Computed values

At the r²SCAN+D3(BJ) level, Zr_Hf in Hf2 Mo3 Si1 in P63/mmc, hexagonal (8.33% Zr-doped) shows a density of states within about 0.4 eV of the Fermi energy of 0.666 states/eV per atom.

At the GGA-PBEsol level, Hf4 Rh1 Zn1 in P4/mmm, tetragonal shows a density of states within about 0.4 eV of the Fermi energy of 0.660 states/eV per atom.

According to HSE12s, V_Cu⁰ (7-fold site) in Ag1 Cu8 Se6 in R-3, rhombohedral (30-atom supercell) has a density of states within about 0.4 eV of the Fermi energy of 0.473 states/eV per atom.

At the vdW-DF2 level, orthorhombic La2CoO4 in Cmce, orthorhombic shows a density of states within about 0.4 eV of the Fermi energy of 0.351 states/eV per atom, a spin polarisation near the Fermi level of -59.25 % and a maximum atom-resolved spin moment of 1.590 μB. In the lab, it shows an ordered moment of 2.9 μB (for Co).

According to r²SCAN, Hf_Zr (6-fold site) in Ge2 Zr3 in P4/mbm, tetragonal (8.33% Hf-doped) has a density of states within about 0.4 eV of the Fermi energy of 0.682 states/eV per atom.

At the r²SCAN+D3(BJ)-ATM level, W_Ta in Al1 Si1 Ta4 in P4/mcc, tetragonal (1 in every 16 substituted) shows a density of states within about 0.4 eV of the Fermi energy of 0.556 states/eV per atom.

According to HSE, B2 Hf1 Ni2 in I4/mmm, tetragonal has a density of states within about 0.4 eV of the Fermi energy of 0.356 states/eV per atom.

At the GGA-PBEsol level, N_i⁰ in Al1 Pd5 Pt2 in Pbam, orthorhombic (32-atom supercell) shows a density of states within about 0.4 eV of the Fermi energy of 0.904 states/eV per atom.

At the HSE level, Zn_In (11-fold site) in In3 Pt2 in P-3m1, trigonal (1 in every 18 substituted) shows a density of states within about 0.4 eV of the Fermi energy of 0.205 states/eV per atom.

At the GGA-PBEsol level, Al_Ga⁰ (site 6 of 7) in ordered Ga3.5Al0.5N3P in Cm, monoclinic (32-atom supercell) shows a density of states within about 0.4 eV of the Fermi energy of 0.034 states/eV per atom.

At the OFR2 level, V_Sc⁰ in P2 Ru2 Sc1 in I4/mmm, tetragonal (25-atom supercell) shows a density of states within about 0.4 eV of the Fermi energy of 0.399 states/eV per atom.

At the r²SCAN level, In_Sc (5-fold site) in Sc2 Te1 in I4/mmm, tetragonal (1 in every 20 substituted) shows a density of states within about 0.4 eV of the Fermi energy of 0.920 states/eV per atom.

According to LDA, Ca1 Ni4 Si6 in I-42m, tetragonal has a density of states within about 0.4 eV of the Fermi energy of 0.363 states/eV per atom.

According to optB88-vdW, ordered VNi4Al0.5Ga0.5 in P-1, triclinic has a density of states within about 0.4 eV of the Fermi energy of 0.841 states/eV per atom.

According to r²SCAN, Fe1 N2 Sr1 in P21/c, monoclinic has a density of states within about 0.4 eV of the Fermi energy of 0.561 states/eV per atom.

According to HSE, Nb_Hf⁰ in Hf1 Mo2 N4 Nb1 in P3m1, trigonal (32-atom supercell) has a density of states within about 0.4 eV of the Fermi energy of 0.367 states/eV per atom.

At the r²SCAN+SOC level, a neutral Pt-on-Hf antisite in HfPt5Al in P4/mmm (28-atom cell) shows a density of states within about 0.4 eV of the Fermi energy of 0.520 states/eV per atom.

At the GGA-PBEsol level, Sn substituting for Ga in Heusler Co2MnGa in Fm-3m (1 in 8) shows a density of states within about 0.4 eV of the Fermi energy of 0.669 states/eV per atom, a spin polarisation near the Fermi level of 57.27 %, a total spin magnetic moment of the cell of 33.56 μB and a maximum atom-resolved spin moment of 2.736 μB.

At the GGA-PBEsol level, S4 Te4 V1 W3 in P3m1, trigonal (remark: doubtful) shows a density of states within about 0.4 eV of the Fermi energy of 0.235 states/eV per atom.

According to LDA, In substituting for Ag (next to 5 Ag and 7 Au) in Au7Ag5 in C2/m (1 in 15) (remark: doubtful) has a density of states within about 0.4 eV of the Fermi energy of 0.245 states/eV per atom.

At the r²SCAN level, Fe1 Mn1 Ni1 Pt1 in Imm2, orthorhombic shows a density of states within about 0.4 eV of the Fermi energy of 0.970 states/eV per atom and a maximum atom-resolved spin moment of 3.556 μB.

At the GGA-PBEsol level, Sr_Hf (4-fold site) in Ge2 Hf3 in P4/mbm, tetragonal (1 in every 18 substituted) shows a density of states within about 0.4 eV of the Fermi energy of 0.632 states/eV per atom.

At the LDA level, Ga1 Ni4 Sb1 Zr2 in P-3m1, trigonal shows a density of states within about 0.4 eV of the Fermi energy of 0.576 states/eV per atom.

At the r²SCAN level, a neutral H vacancy in K2MgCoH6 in P-3 (30-atom cell) shows a density of states within about 0.4 eV of the Fermi energy of 0.224 states/eV per atom.